Q: What does GGA-PBEsol give for the Sb$_{\mathrm{Cd}}$ defect (site 1 of 2) in Cd$_2$TiSnO$_6$ (space group R3) (substituted fraction x = 1/8)?
A: The substitution energy E$_{sub}$ is 1.08 eV.

Q: What does PET-OMat-S (machine-learned potential) give for the P$_{\mathrm{Se}}$ defect in ordered Sb$_2$Se$_{0.5}$S$_{2.5}$ (space group P2$_1$/m) (substituted fraction x = 1/4)?
A: The substitution energy E$_{sub}$ is 1.15 eV.